Computed values

When a neutral Hf vacancy in Hf2CoAl3 in P63/mmc (36-atom cell) is calculated with PBEsol+DMFT, the largest lasting moment of a d shell in the paramagnet is 0.369 μB and the largest instantaneous moment of a d shell is 1.454 μB.

We ran HSE06 hybrid DFT on the (110) surface of LaYRuPd in F-43m (9.9 Å film) and found that its calculated band gap is 0.00 eV.

We ran PBEsol+DMFT on Cu₄MnTeSe₃ in Cm and found that its largest lasting moment of a d shell in the paramagnet is 3.794 μB and its largest instantaneous moment of a d shell is 3.921 μB.

We ran rev-vdW-DF2 on a Ti₃Ta(100) slab in Imm2 (8.4 Å thin film) and found that its work function is 3.54 eV.

When a SrRhSn(100) slab in P4/nmm (9.0 Å thin film) is calculated with HSEsol (remark: doubtful: it includes the strain energy of another functional's geometry), the surface energy is 0.77 J/m².

We ran HSE06 hybrid DFT on Hf₃UN₄ in Pm3̄m and found that its volume is 12.1 Å³ per atom.

When CaFAt in P4/nmm is calculated with vdW-DF2, the hole mass (harmonic mean over directions) is 0.685 m_e.

When a GdPd₂Si(100) slab in Pnma (3.7 Å thin film) is calculated with r2SCAN meta-GGA, the surface energy is 1.56 J/m².

When InBiSe2 in R-3m is calculated with DFT (PBEsol), the lattice constant a is 4.228 Å, the lattice constant c is 21.16 Å, the density is 7.329 g/cm³, the mean distance to the nearest neighbour is 2.990 Å and the shortest distance between two atoms is 2.969 Å.

We ran DFT-LDA on K₂HfF₆ in P6̄2m and found that its volume is 12.7 Å³ per atom.

We ran PET-OMat-S (machine-learned potential) on Nb₂MnPd in P4/mmm and found that its elastic constant C44 is 21.41 GPa, its Poisson's ratio (Hill average) is 0.416, its longitudinal speed of sound in a polycrystal is 4.975 km/s, its transverse speed of sound in a polycrystal is 1.885 km/s and its elastic Debye temperature is 254.4 K.

We ran DFT-LDA on the Y_{Sc}⁰ defect in Y₃ScO₆ in Cmc2₁ (pure-element reservoirs, 40-atom supercell) (remark: doubtful: it includes the strain energy of another functional's geometry) and found that its formation energy is 0.23 eV.